Calculated properties

Calculations on scandium dioxide (C2/m) with HSE yield a calculated Eg^dir of 5.50 eV.